Computed values

[r2SCAN] CuAl (C2/m), Mg substitutional on Cu, 4i Wyckoff site of Cu, closest atom Al at a distance of 2.38 Å, unit cell with β = 125° (remark: not checked against measurements): E_f − E_f,min for Mg sites, Cu-rich limit bounded by zero native defect formation energy = 1.56 eV, E_f − E_f,min for Mg sites, Al-rich limit bounded by zero native defect formation energy = 0.66 eV, E_f − E_f,min for Mg sites at mid-range chemical potentials = 1.11 eV